Formula	System	Method	Remark	E_B(W 4f7/2) (E_F = 0, calibrated to one experimental line) [eV]	Binding energy offset of the tungsten 4f7/2 photoemission peak from the substrate's own peak [eV]	Initial-state contribution to the W 4f7/2 core-level shift relative to the substrate peak [eV]	Final-state term of ΔE_B(W 4f7/2) relative to the substrate peak [eV]
W(110) slab with a p(2×1) array of O adatoms in threefold-coordinated hollows (½ monolayer)	surface W atom (bonded to 2 O and 10 W, and to S of the adsorbate; 1.2 Å below the adsorbate-free surface's top heavy atom) beside the adsorbed product of the step H2S → SH* + H* (H2S dissociates at a bond to H), coverage 0.88 per nm²	r²SCAN ΔSCF on r²SCAN+rVV10 geometries	its lab check passed, but had no case like this; the product may have lower forms	31.77	0.38	0.50	-0.12